Calculated properties

Si adatom on Nb(100); r²SCAN+rVV10; shortest distance to an Nb atom at the most stable adsorption site 2.60 Å; Δz from the clean surface's topmost atom, at the most stable binding site 1.28 Å; Bader charge in the ground-state adsorption site -1.10 e; adatom local spin magnetic moment, magnitude, by Hirshfeld analysis at the energetically most favourable site 0.00 Bohr magnetons
Se substituting for S beside an empty S site in the other S sublayer of an unsupported 2H-MoS₂ monolayer; HSE (remark: not checked against measurements); E_bind (neutral pair from neutral constituents, positive if bound) -0.09 eV
monoclinic (P21/c) ZrO2 with La on 3.12% of the cation sites and Cl on 1.56% of the anion sites, stress-free, one quasi-random Zr31LaO63Cl cell; r²SCAN+rVV10 (remark: not checked against measurements); relative energy with respect to the ferroelectric Pca2_1 phase -32.1 meV per formula unit
BiSbTe3 in P2/m, Zr on Sb's site, an ordered alloy, with the pure elements as reservoirs; HSE (remark: an unsure finite-size correction; a hybrid suits this metal reservoir poorly; not checked against measurements); defect formation energy E^f for a mid-gap Fermi level -2.37 eV; ground-state defect charge for E_F − E_V = E_g/2 1 e; formation energy at the VBM for charge state +1 -2.69 eV
ordered Mg₀.₅Zn₀.₅Se in P4̄m2, Fe incorporated on the Zn sublattice (Fe_{Zn}), an ordered alloy; DD-RSH-CAM (remark: this method missed its lab check on levels); photoluminescence linewidth at 300 K for recombination of a conduction-band electron with the defect in charge state +1 0.35 eV
a-In–Ga–Zn–O with cation ratio In:Ga:Zn = 1:4:1, H atom (neighbours Ga at 1.71 Å (which has 3 O), In at 1.87 Å (5 O); nearest O at 2.66 and 2.68 Å) at an O vacancy holding one H (charge +1; as H on metal; the missing O was bonded to 1 In, 1 Ga and 1 Zn; nearest metals Ga at 1.9 Å, In at 2.1 Å, Zn at 2.2 Å, Ga at 3.5 Å and Zn at 3.6 Å); r²SCAN (remark: such values missed their lab check, which had only other elements; a learned potential made the glass); ²H QCC (C_Q) 0.075 MHz; η (EFG) 0.15
silicon vacancy with 2 added hydrogen atoms near the interface of Si₂N₂O on silicon(001), 3.5 Å into the Si from interface 1; HSE (remark: one site in one model; includes a wider rearrangement of the stack; an unsure charge correction; a broken-symmetry spin state; this method missed its lab check); E(+1/0) − E_V, with E_V of Si 0.85 eV
*RuO₄ → *RuO₃ + *O on CO*-precovered Ru(0001), 5.9 CO* nm⁻², 1.02 nm² cell; harmonic transition-state theory on RPBE//rev-vdW-DF2 (remark: an adsorbed state may be short-lived; it may split as it lands; may be too fast, as any rise to the separated fragments isn't counted); base-10 logarithm of the forward reaction rate constant in s⁻¹ at 200 °C 12.8; base-10 logarithm of the forward reaction rate constant in s⁻¹ at 300 °C 12.8; base-10 logarithm of the forward reaction rate constant in s⁻¹ at 400 °C 12.8
cluster of 3 Co atoms on α-cristobalite SiO₂(101) with 4.9 surface Cl per nm², lowest form found, unreacted with the surface; r²SCAN+rVV10 (remark: this method missed its lab check; may include a change of the surface itself; rests on an intact structure that is metastable against reacting with the surface; the reference is hcp Co, though this method puts fcc lower); excess energy per atom relative to the bulk metal 3.10 eV
GaSb (F-43m) with Sn on 3.12% of the Ga sites (5.5×10²⁰ cm⁻³), periodic array of neutral dopants, at the undoped r2SCAN+rVV10 lattice, no spin-orbit coupling; TASK on r²SCAN geometries (remark: not checked against measurements); number of conduction electrons per impurity atom 1
non-crystalline In-Ga oxide of metal composition In:Ga = 3:1, Ga atom (bonded to 4 O at 1.85 to 1.92 Å), defect-free, quenched sample 7; LAK on r²SCAN geometries (remark: such values missed their lab check; a learned potential made the glass); C_Q(⁷¹Ga) 14.5 MHz
splitting of surface-bound CH₂CHCH₂ into surface-bound CH₂CHCH and H on the Al/Ir-terminated (110) face of IrAl already carrying 3.9 adsorbed aluminum atoms per square nanometer, 1.02 nm² cell; harmonic transition-state theory on rev-vdW-DF2 (remark: this method missed its lab check on clean surfaces' barriers; the barrier may be too high, as the path starts above the reactants' lowest state); base-10 logarithm of the forward reaction rate constant in s⁻¹ at 200 °C 2.6; base-10 logarithm of the forward reaction rate constant in s⁻¹ at 300 °C 4.4; base-10 logarithm of the forward reaction rate constant in s⁻¹ at 400 °C 5.6; log10(k_rev/s⁻¹) at 300 °C, per site at unit coverages 1.5
MgO in Fm-3m, N on O's site, net spin 1 μB at charge 0 and 0 μB at charge -1; HISS (remark: such barriers missed their lab check, and real ones can be far lower); classical thermal barrier for electron capture from the 1D configuration-coordinate model, starting charge state 0 1.93 eV
In₂O₃ in the amorphous state, O atom (bonded to 3 In; 3.30 Å from the defect) at an O vacancy holding two H (charge +2; as one H on metal and a hydroxyl; the missing O was bonded to 3 In; nearest metals In at 2.2 Å, In at 2.3 Å, In at 2.4 Å, In at 3.2 Å and In at 3.2 Å); r²SCAN (remark: such values missed their lab check; a learned potential made the glass); oxygen-17 quadrupolar coupling C_Q 3.82 MHz; η (EFG) 0.18
V2AlC in P63/mmc, Na migration by the vacancy mechanism, on Al's site, paired with a vacancy of Al; PBEsol on r²SCAN geometries (remark: the same calculation in r2SCAN missed its lab check; diffusion in real samples may be far faster); Q with thermal equilibrium vacancies (relative to bulk Al) 3.81 eV
a-InGaZnO₄ model prepared by cooling at 270 K/ps, O atom (neighbours Ga at 1.96 Å (which has 5 O), Zn at 2.09 Å (6 O), In at 2.19 Å (6 O), In at 2.23 Å (6 O)), defect-free, quenched sample 7, 1 eV broadening, energy scale calibrated to ZnO's measured peak; r²SCAN with half a core hole (remark: not checked against measurements; a learned potential made the glass); oxygen K-edge photoabsorption cross section at peak 1 of 3 1.01 Mb; O K-edge absorption cross section at the 2nd of 3 peaks 1.12 Mb; O K-edge XANES peak cross-section (peak 3 of 3) 0.99 Mb
ZrSiO₄ in the amorphous state, reaction Si-O + NH3 → Si-NH2 + H-O of one molecule with one Si-O bond, at one 1.64 Å bond picked for a low transition state, with the attacked Si bonded to 4 O, and the leaving O to 1 Si and 2 Zr at angles of 100° and 137° to the bond; transition-state theory on r²SCAN+rVV10 (remark: not checked against measurements; a learned potential made the glass; other bonds change too; may be several orders of magnitude too high; the search is unsure in glasses with a metal; includes the molecule's move from another atom, where it may react more easily; no tunnelling or back reaction); log10 of the reaction rate constant k in s⁻¹ at 25 °C, starting from the molecular precursor state beside the bond -5.8
non-crystalline Ga-Zn oxide of metal composition Ga:Zn = 1:2, Zn atom (bonded to 4 O; 3.09 Å from the defect) at interstitial H (charge -1; as H on metal; nearest metals Ga at 1.6 Å, Zn at 2.9 Å, Zn at 3.1 Å, Ga at 3.2 Å and Zn at 3.4 Å); LAK on r²SCAN geometries (remark: such values missed their lab check; a learned potential made the glass; usually not the lowest form at this charge); ⁶⁷Zn NMR quadrupolar coupling parameter C_Q -20.4 MHz
non-crystalline Ga-Zn oxide of metal composition Ga:Zn = 1:5, Ga atom (bonded to 4 O; 3.97 Å from the defect) at interstitial H (charge -1; as H on metal; nearest metals Zn at 1.7 Å, Zn at 1.8 Å, Zn at 2.8 Å, Zn at 3.3 Å and Zn at 3.4 Å); LAK on r²SCAN geometries (remark: such values missed their lab check; a learned potential made the glass; usually not the lowest form at this charge); C_Q(⁷¹Ga) 13.0 MHz
gaseous ZnFI, name: fluoroiodozinc; binary-encounter-Bethe (BEB) theory on G0W0 levels//ωB97X-D3(BJ) (remark: not checked against measurements); total electron-impact ionization cross section at 12 eV 0.481 Å²; total electron-impact ionization cross section at 15 eV 1.75 Å²; total electron-impact ionization cross section at 20 eV 3.73 Å²; total electron-impact ionization cross section at 30 eV 6.42 Å²; total electron-impact ionization cross section at 50 eV 8.46 Å²; total electron-impact ionization cross section at 70 eV 8.90 Å²
adsorbate-free 4H-SiC(112̄0) surface, C atom (bonded to 2 H, O and C) of intact adsorbed EtOH, coverage 0.93 per nm²; PBEsol ΔSCF on r²SCAN+rVV10 geometries (remark: at best metastable, as a reacted form is lower; less sure, as electrons probably drifted into a level that the hole pulls down); binding energy E_b of the carbon 1s level with respect to the vacuum level of the surface without adsorbates (calibrated to one measured line) 292.17 eV; C 1s relative binding energy (substrate line set to zero) 4.07 eV
a single Ag adatom on monolayer 1T-SnS2, unreacted with the surface; GGA-PBEsol (remark: the same calculation in r2SCAN+rVV10 missed its lab check); −E_ads, relative to the free atom (positive for stable adsorption) 1.94 eV
bare molybdenum (110) substrate, band of the antisymmetric C-H stretch of CH2 bonded to C and three Mo (one mode per cell) at the reacting site before the step Et* → CH2=CH2* + H* (earlier: Et is adsorbed alone), 1.1 nm² cell; r²SCAN+rVV10; mean bond distance of the stretching bonds 1.126 Å; longitudinal interatomic force constant (Cartesian IFC) of the bond 22.2 eV/Å²
zinc-blende GaP, Au incorporated on the Ga sublattice (Au_{Ga}), charge +1, spin 3/2, about Td symmetry, nucleus: P with 4 Ga at 2.36 Å, 9.74 Å from the atom with the most spin, mean of 12 alike; PBEsol on HSE06 geometries (remark: the ground state is unsure; a mean over unlike nuclei or directions; not a gapped ground state in this method); net unpaired spin inside the atomic Voronoi polyhedron 0.013 electrons